Simulation summary

We ran r2SCAN + SOC on CsK$_2$InBr$_6$ (space group R3) and found that its valence spin splitting is 37 meV, its valence spin splitting coefficient α is 0.18 eV Å and its conduction spin splitting is 0.00 meV.
We ran r2SCAN + SOC on Na$_2$HgOBr$_2$ (space group Cmcm) and found that its valence spin splitting is 0.00 meV, its valence spin splitting coefficient α is 0.00 eV Å, its conduction spin splitting is 0.00 meV and its conduction spin splitting coefficient α is 0.00 eV Å.
When C$_4$H$_6$AuClN$_2$ (space group P-1) is calculated with r2SCAN + SOC, the valence spin splitting is 0.00 meV, the valence spin splitting coefficient α is 0.00 eV Å, the conduction spin splitting is 0.00 meV and the conduction spin splitting coefficient α is 0.00 eV Å.
When NaTlSnBr6 (space group P-31c) is calculated with r2SCAN + SOC, the valence spin splitting is 0.00 meV, the valence spin splitting coefficient α is 0.00 eV Å, the conduction spin splitting is 0.00 meV and the conduction spin splitting coefficient α is 0.00 eV Å.
We ran r2SCAN + SOC on β-K3AlF6 (space group I4/m) and found that its valence spin splitting is 0.00 meV, its valence spin splitting coefficient α is 0.00 eV Å, its conduction spin splitting is 0.00 meV and its conduction spin splitting coefficient α is 0.00 eV Å.
We ran r2SCAN + SOC on C$_{12}$H$_{14}$N$_2$O$_2$S (space group P2$_1$) and found that its valence spin splitting is 9 meV and its conduction spin splitting is 0.00 meV.
We ran r2SCAN + SOC on monoclinic RDP (space group P2$_1$/m) and found that its valence spin splitting is 0.00 meV, its valence spin splitting coefficient α is 0.00 eV Å, its conduction spin splitting is 0.00 meV and its conduction spin splitting coefficient α is 0.00 eV Å.
When C14H10F2N2 (space group P21/c) is calculated with r2SCAN + SOC, the valence spin splitting is 0.00 meV, the valence spin splitting coefficient α is 0.00 eV Å, the conduction spin splitting is 0.00 meV and the conduction spin splitting coefficient α is 0.00 eV Å.
We ran r2SCAN + SOC on Rb$_4$P$_2$Se$_6$·4H$_2$O (space group Pnnm) and found that its valence spin splitting is 0.00 meV, its valence spin splitting coefficient α is 0.00 eV Å, its conduction spin splitting is 0.00 meV and its conduction spin splitting coefficient α is 0.00 eV Å.
We ran r2SCAN + SOC on CsAuSeS$_2$ (space group C2/c) and found that its valence spin splitting is 0.00 meV, its valence spin splitting coefficient α is 0.00 eV Å, its conduction spin splitting is 0.00 meV and its conduction spin splitting coefficient α is 0.00 eV Å.
We ran r2SCAN + SOC on SrYCuTe3 (space group P21/m) and found that its valence spin splitting is 0.00 meV, its valence spin splitting coefficient α is 0.00 eV Å, its conduction spin splitting is 0.00 meV and its conduction spin splitting coefficient α is 0.00 eV Å.
We ran r2SCAN + SOC on Cs$_2$Sc$_2$ZrS$_6$ (space group C2/m) and found that its valence spin splitting is 0.00 meV, its valence spin splitting coefficient α is 0.00 eV Å, its conduction spin splitting is 0.00 meV and its conduction spin splitting coefficient α is 0.00 eV Å.